Computed values

Compound & System & Theory & Shortest N(adsorbate)-Cu(surface) bond length [Å] \\
\hline
NH$_{3}$ on the bare copper (111) surface & coverage 1.14 per nm², intact & rev-vdW-DF2 & 2.10 \\